First-principles data

| crystal | symmetry | case | theory | remark | result |
|---|---|---|---|---|---|
| Nb2Ta2Ti | C2/m, #12 | (100) surface, 13.4 Å thick | LDA | - | mean density of states in a window of roughly ±0.2 eV centred on EF 1.395 states/eV per atom |
| Al4AsGaSb4 | R3m, #160 | (11-20) surface, 4.3 Å thick | HISS | doubtful: it includes the strain energy of another functional's geometry | surface energy per unit area 0.53 J m-2 |
| CoFe5Ni4 | P4/mmm, #123 | (110) surface, 7.0 Å thick | r²SCAN | - | surface energy per unit area 2.55 J m-2 |
| CaMgP2Se6 | R3, #146 | sheet, 2 monolayers | r2SCAN+D3(BJ) | - | cleaving energy 0.28 J m-2 |
| Ca5In2 | C2/c, #15 | neutral vacancy on the Ca sublattice (V_Ca) (13-fold site), 28 atoms/cell | HSE | - | mean density of states in a window of roughly ±0.4 eV centred on EF 0.609 states/eV per atom |
| Cu6La2Sr | P6/mmm, #191 | - | r²SCAN | - | atomic volume 21.0 Å^3/atom |
| Ir4Pt5 | I4/mmm, #139 | (100) surface, 8.2 Å thick | GGA-PBEsol | - | surface energy per unit area 2.54 J m-2 |
| MgPd3Sc2 | P4/mmm, #123 | - | LDA | - | atomic volume 16.3 Å^3/atom |